- MgGeN2(11-20) slab in P3m1, 8.1 Å film: PBE+D3 (remark: doubtful: it includes the strain energy of another functional's geometry) surface energy σ 1.41 J/m^2
- Hf2CO in R-3m: DFT-PBE (remark: without LO-TO splitting) highest Γ-point phonon frequency 662 cm⁻¹
- Rb2Au2I3Cl3 in P1: DFT (r2SCAN) mean atomic volume 36.1 Å3/atom
- BaMnCoAs2 in I-4m2: SevenNet-l3i5 (machine-learned potential) lowest optical phonon frequency at Γ (imaginary shown as negative) 67.67 cm⁻¹